DFT results

Bi₃Sb₃Se₂Te₇ [P3m1], substitutional As on the Te site (As(Te)) (site 3 of 7), 1 in 21 by HSE06+D3(BJ) (remark: doubtful: the k-mesh, or the interpolation on it, may be too coarse) -> calculated widest gap near the Fermi level 0.290 eV
Heusler TaCo₂Al, substitutional Zr on the Ta site (Zr(Ta)), 1 in 8 by r2SCAN -> lattice constant a 5.937 Å, mean distance from the doped site to its 8 nearest neighbours 2.625 Å, change in volume per atom 0.761 %